DFT results

According to RPBE ΔSCF on r²SCAN+rVV10 geometries, an O atom (in CO; bonded to C) of the adsorbed product of the step Ni(CO)4 → Ni(CO)3* + CO* on bare Ir(111) (coverage 0.98 per nm²) (remark: not checked against measurements; the product may have lower forms) has an O 1s BE shift (after adding the work function of the surface without adsorbates, reference: O attached to C in Ni(CO)4 vapor) of -2.68 eV.